In3AlP3As (space group R3m), Se substituting for As (next to 4 In), 1 in 6
functional: r2SCAN meta-GGA
substitution energy: 0.46 eV

zirconium indium nitride Zr4InN2 (space group Cmcm), Ga_In, 1 of 4 replaced
functional: DFT (PBEsol)
remark: doubtful: it relaxed to a cell whose proportions differ from the given one's by over 8%
substitution energy: -0.88 eV

indium gallium aluminum arsenide In2Ga2AlAs5 (space group I-4m2), Zn_In, 1 of 6 replaced
functional: PET-MAD-S 1.6 (machine-learned potential)
substitution energy: 0.34 eV

SrCa2WN4 (space group Pmn21), Ba substituting for Sr, 1 in 4
functional: DFT-LDA
remark: doubtful: it includes the strain energy of another functional's geometry
substitution energy: 0.32 eV